* Mg2ZnWN4 (Pmn21), share: 20: PBE0 with 20% exact exchange band gap by PBE0 with 20% exact exchange 4.69 eV